Calculated properties

## Si2=N• dangling bond near the Si₂N₂O/Si(001) interface, 4.7 Å into the amorphous Si2N2O from interface 2, total charge 0, reaction: N• + H2 → N-H + H
hybrid DFT (HSE06) results
remark: one path at one site in one model; the released atom ends up bonded, not free; not checked against measurements
formation energy of the final state from the neutral dangling bond and gas-phase H₂: -0.38 eV

## near-interface N-Ga3 dangling bond for HfO₂ on GaN(0001), 1.2 Å into the GaN from interface 2, the N face, (000-1), of GaN against HfO2, total charge 0, reaction: N• + H2 → N-H + H
HISS results
remark: one path at one site in one model; the released atom ends up bonded, not free; the products have a lower arrangement; not checked against measurements
formation energy of the final state from the neutral dangling bond and gas-phase H₂: -1.40 eV